Ir<sub>2</sub>WMoO<sub>8</sub> (#2) by TPSS (remark: doubtful: it includes the strain energy of another functional's geometry) => energy relative to the composition-weighted average of WIrO$_{4}$ and MoIrO$_{4}$ in their P21/c forms -11.04 meV/atom